Calculated properties

P42/mnm phase of SnO2 in which titanium substitutes for 3.12% of the tin atoms (8.6×10²⁰ dopants per cm³), periodically repeated neutral dopants, lattice constants fixed at the undoped r2SCAN values, no SOC; DFT (r2SCAN) (remark: not checked against measurements); dopant scattering potential for electrons (rms matrix element times cell volume, between states 0.66 Å⁻¹ apart and 1.28 eV from the band edge) 78 eV Å³
CH2* + O* → CH* + OH* on Ni(111); harmonic transition-state theory on rev-vdW-DF2 (remark: this method missed its lab check on barriers); log10 of the forward rate constant in s⁻¹ (200 °C, per site at unit coverages) 1.6; log10 of the forward rate constant in s⁻¹ (300 °C, per site at unit coverages) 3.7; log10 of the forward rate constant in s⁻¹ (400 °C, per site at unit coverages) 5.1; log10 of the backward rate constant in s⁻¹ (300 °C, per site at unit coverages) 2.5
bare (111) face of copper, reaction Mo(MeCp)(CO)2(NO) → Mo(MeCp)(CO)2* + NO* (Mo(MeCp)(CO)2(NO) = dicarbonyl(methylcyclopentadienyl)(nitrosyl)molybdenum), 0.88 nm² supercell; optB88-vdW//r2SCAN+rVV10 (remark: not checked against measurements; a structure isn't fully relaxed); reaction energy (from the separated reactants to the adsorbed products) -0.76 eV
F/a-Al2O3 at 7.2 F atoms nm⁻², surface O atom (bonded to 3 Al; 2.3 Å below the surface's top heavy atom); r2SCAN+rVV10 (remark: one small patch, and a learned potential made the glass; the surface is metastable, as it has a lower form); shortest bond length O-Al 1.77 Å; longest bond length O-Al 1.87 Å
gas-phase reaction In(NMe2)3 + HF → InF(NMe2)2 + HNMe2; r2SCAN-D4//PBE0-D3(BJ) (remark: not checked against measurements); reaction enthalpy at 298 K -75.9 kJ/mol
copper interstitial in amorphous W2C, starting positions at the largest voids, after relaxation, mean over sites; DFT (r2SCAN) (remark: this method missed its lab check; a learned potential made the glass; other atoms move most in some hops; the glass settled further at some sites; single hops understate the barrier to diffusion); barrier of the easiest single hop 2.15 eV; solution energy at the easiest hop's saddle (against bulk Cu) 2.99 eV
[Ce(C2H4NO2)(H2O)7]²⁺(aq), tricapped trigonal prismatic, doublet, ligand bound by 2 carboxyl O; ligand, in any protonation state: glycinate; B3LYP-D4/C-PCM with no outer waters; highest harmonic wavenumber 3840 cm-1
CaSn (Cmcm), r2SCAN structure, axes c < a < b; r2SCAN with spin–orbit coupling + Boltzmann transport with a constant mean free path (remark: the same calculation in r2SCAN missed its lab check); apparent carrier density from the size of the mean Hall coefficient at 295 K 0.849 ×10²² cm⁻³; Hall mobility at 295 K per nm of mean free path 2.30 cm²/(V s)
ZnCl on Ru(0001); RPBE//rev-vdW-DF2 (remark: the same calculation in rev-vdW-DF2 missed its lab check; some starts fell apart, so it may be short-lived); formation energy (against Zn(s), HCl(g) and H2(g)) -1.52 eV
gas-phase ion-pair formation e⁻ + SiMe2(OSiH3) → SiMe(OSiH3)⁺ + CH3⁻ + e⁻; r2SCAN-D4//ωB97X-D3(BJ) (remark: not checked against measurements); thermochemical threshold energy at 0 K 10.22 eV
crystalline InF3 (R-3c), etch reaction InF3(s) + 2 CO(g) → InF3(CO)2(g); HSE06-D3(BJ)//r2SCAN+rVV10 (remark: only r2SCAN+rVV10 has a lab check's verdict); overall reaction energy per atom removed 2.42 eV
vapor-phase elimination of atomic Br from CBrI2 to give CI2; r2SCAN-D4//ωB97X-D3(BJ) (remark: not checked against measurements); bond dissociation energy at 0 K 2.57 eV